Q: What does PBEsol give for Ba₃CaSn₂O₉ (space group P3̄m1, trigonal) (-2% biaxial strain in the (10-10) plane)?
A: The volume is 14.8 Å³ per atom.

Q: What does PBEsol give for K2CdSi (space group Cmcm)?
A: The volume is 32.2 Å³ per atom.

Task: estimate the r²SCAN+D3(BJ) result for Hf2Zr2Se7Te (space group Pm) (+0.75% uniaxial strain along [100]).
Answer: energy relative to the unstrained cell 0.463 meV/atom and uniaxial stress, positive in tension 0.805 GPa

Task: estimate the SOGGA result for K₂TaAlO₆ (space group Fm3̄m, cubic) (-4.5% uniaxial strain along [001]).
Answer: volume 11.6 Å³ per atom